Simulation summary

Crystal & Symmetry & System & Functional & Remark & Result & expt. \\
\hline
willemite-II silicon nitride & - & O-for-N substitution, substituted fraction x = 1/16 & PBEsol+D3(BJ) & doubtful & total spin magnetic moment of the cell 0.252 μB; largest atomic spin magnetic moment 0.027 μB & - \\
rhombohedral Hg$_{3}$Zn$_{2}$Se$_{2}$Te$_{3}$ & R3m & - & PBE & - & volume per atom 31.4 A^3/atom & - \\
Sn2GeSi & R3m & - & MACE-MPA-0 (machine-learned potential) & without LO-TO splitting & highest-frequency Γ mode without LO–TO splitting 279 cm-1 & - \\
tetragonal ordered Sn$_{0.1}$Si$_{0.4}$Ge$_{0.5}$ & I$\bar{4}$m2 & neutral vacancy on the Ge sublattice (site 1 of 3), periodic cell with 30 atoms & r2SCAN+rVV10 & - & calculated electronic gap between occupied and empty levels 0.000 eV & - \\
ThCr2Si2-type BaPd$_{2}$As$_{2}$ & I4/mmm & (100) surface plane, 6.7 Å slab & SevenNet-l3i5 (machine-learned potential) & - & surface energy 0.51 J/m^2 & - \\
GeMgO6Ti2 & R3, rhombohedral & neutral point defect V_Ge, 40-atom cell, from the pure elements & LDA & doubtful: it includes the strain energy of another functional's geometry & formation energy E$_{f}$ -0.23 eV & - \\
monoclinic ordered W$_{0.5}$Mo$_{0.5}$Si$_{2}$ & P2$_{1}$/m & neutral vacancy on the Si sublattice (next to 3 Mo, 5 Si and 2 W), relative to the pure elements, supercell of 24 atoms & PBEsol & - & formation energy E$_{f}$ 3.21 eV & - \\
ZrTaSnSe$_{2}$S$_{4}$ & - & 2D form & MACE-MPA-0 (machine-learned potential) & - & mixing enthalpy ΔH$_{mix}$ with respect to ZrTaSnS$_{6}$ and ZrTaSnSe$_{6}$ in the same 2D structure -7.156 meV per atom & - \\
MnFe3 & P4/mmm & - & PBEsol & - & a-axis lattice constant 3.945 Å; lattice parameter c 2.755 Å & - \\
zinc-blende magnesium oxide & - & (110) surface plane, 11.2 Å slab & LDA & - & calculated direct band gap 3.174 eV & bulk MgO (cubic, Fm-3m): band gap 7.5 eV \\
Na2ZnHgH6 & Fm-3m & - & PBEsol & doubtful: the cell and its end members may not have kept one structure & excess enthalpy over a mechanical mixture of Pm$\bar{3}$m NaZnH$_{3}$ and Pm$\bar{3}$m NaHgH$_{3}$ 15.91 meV per atom & - \\
B4 zinc oxide & - & (11$\bar{2}$0) surface plane, 9.9 Å slab & HSE06 & - & calculated band gap E$_{g}$ 2.83 eV & bulk ZnO (P63mc): band gap 3.44 eV (0 K) \\
Al2GaAs3 & P3m1 & (11-20) surface, 4.0 Å film & PBE0@PBE & - & calculated band gap E$_{g}$ 3.16 eV & - \\
GeSi2N4 & I-42d & B substituting for Si, 1 in 8 & PBE & doubtful: it includes the strain energy of another functional's geometry & energy of substitution 2.06 eV & - \\
orthorhombic NaAlSTe & Pmm2 & Sb-for-Te substitution, substituted fraction x = 1/8 & r²SCAN & - & total spin magnetic moment of the cell 1 μB; largest atomic spin magnetic moment 0.284 μB & - \\
Mg2GeSiN4 & P21 & Al substituting for Si, 1 in 4 & PBEsol+D3 & doubtful: the moment doesn't fit the electron count, so bands are partly filled on this k-mesh & total spin magnetic moment of the cell 0.870 μB; largest atomic spin magnetic moment 0.144 μB & - \\
TiNbO4 & P-421m & - & MACE-MPA-0 (machine-learned potential) & without LO-TO splitting & highest-frequency Γ mode without LO–TO splitting 580 cm-1 & - \\
cubic SnPb$_{3}$Se$_{4}$ & Pm$\bar{3}$m & neutral vacancy on the Sn sublattice, relative to the pure elements, supercell of 32 atoms & RPBE & - & formation energy E$_{f}$ 1.54 eV & - \\
rhombohedral ordered In$_{0.5}$Ga$_{0.5}$O & R3m & - & LDA & - & volume per atom 14.2 A^3/atom & - \\
platinum diselenide & - & neutral Se-on-Pt antisite defect in a sheet, periodic cell with 36 atoms & PBEsol & - & valence band maximum below the vacuum level 5.37 eV & - \\
rhombohedral HgZrS$_{3}$ & R$\bar{3}$c & - & PBEsol & - & lowest ω$_{opt}$(Γ) (< 0 if imaginary) 22.68 cm-1 & - \\
Ta$_{2}$Sn$_{2}$Se$_{7}$S & - & 2D form & r²SCAN & - & density of states within about 0.4 eV of the Fermi energy 0.324 states/eV per atom; mixing enthalpy ΔH$_{mix}$ with respect to TaSnS$_{4}$ and TaSnSe$_{4}$ in the same 2D structure -3.022 meV per atom & - \\
L12 MnNi3 & Pm-3m & (111) surface, 8.1 Å film & PBEsol & - & surface energy 2.39 J/m^2 & - \\
tetragonal Ca$_{3}$PbF$_{8}$ & P4/mmm & Bi-for-Pb substitution, substituted fraction x = 1/4 & SevenNet-0 (machine-learned potential) & - & energy of substitution 1.14 eV & - \\
monoclinic manganese selenide & C2/m & Sb-for-Se substitution, +2% biaxial strain in the (11$\bar{2}$0) plane, 1/18 doping & PBEsol & doubtful & total spin magnetic moment of the cell 0.006 μB; largest atomic spin magnetic moment 4.084 μB & - \\
rhombohedral ScTlSe$_{2}$ & R$\bar{3}$m & (11$\bar{2}$0) surface plane, 7.8 Å slab & HSEsol & - & valence band maximum below the vacuum level 5.16 eV & - \\
triclinic Y$_{2}$TaNbO$_{7}$N & P1 & mid pair & PBEsol & - & a-axis lattice constant 6.661 Å; lattice parameter b 6.716 Å; lattice parameter c 6.957 Å; shortest N–N distance 3.292 Å & - \\
orthorhombic cesium peroxide & Immm & (010) surface plane, 9.5 Å slab & r²SCAN & - & surface energy 0.21 J/m^2 & - \\
2H-TaS2 & P63/mmc & - & PBE & - & density of states within about 0.2 eV of the Fermi energy 0.745 states/eV per atom & - \\
NbSiC2 & P63mc & (10-10) surface, 11.0 Å film & LDA & - & workfunction 4.01 eV & - \\
alpha-CsPbI3 & Pm-3m & - & GLLB-SC & - & calculated band gap E$_{g}$ 2.42 eV & - \\
pyrite iron disulfide & - & P-for-S substitution, doped with 6.25% phosphorus & PBEsol & - & a-axis lattice constant 5.351 Å; mean dopant–neighbour distance over the 4 closest atoms 2.225 Å; relative change in volume per atom 0.578 % & - \\